First-principles data

Within transition-state theory on HSE06-D3(BJ)//r2SCAN+rVV10, bis(ethylcyclopentadienyl)ruthenium adsorbed on a full inhibitor layer of aniline (bound by aniline + OH* → C6H6N* + H2O; 4.2 per nm²) on Cu native-oxide surrogate, Cu2O(100) with 5.6 bridging OH per square nanometer (surface cell area 1.43 nm², p = 10 Pa) (remark: not checked against measurements; with estimated vibrations) is found to have a log₁₀ of the equilibrium fractional surface coverage of the undissociated molecule at 250 °C, reactions excluded of -8.1. Within ωB97M-V/C-PCM//B3LYP-D4, Ge–O bond cleavage in GeF3-OGe(OH)3 (a cluster model of GeO2) by HF2⁻ in aqueous solution (3 additional explicit water molecules, 1 M etchant, associative mechanism) (remark: this method missed its lab check) is found to have a ΔG of the reactant complex vs. separated reactants (25 °C) of 18.9 kJ mol⁻¹, a free-energy difference at 25 °C (first intermediate, an adduct, minus separated reactants) of -62.4 kJ mol⁻¹, a ΔG(separated reactants → transition state 2) for forming the Ge–O bond at 25 °C of -62.6 kJ mol⁻¹, a G(INT2, adduct) − G(separated reactants) at 25 °C of -82.5 kJ mol⁻¹, a ΔG‡(TS3) relative to separated reactants (Ge–O scission + 3 H transfers, 25 °C) of -56.4 kJ mol⁻¹ and a ΔGPC relative to isolated reactants (T = 25 °C) of -100.6 kJ mol⁻¹.